Q: What does rev-vdW-DF2 give for Sn5SSe5Te4 (P3m1, trigonal)?
A: The N(E) within ~0.4 eV of EF is 0.390 states/eV per atom.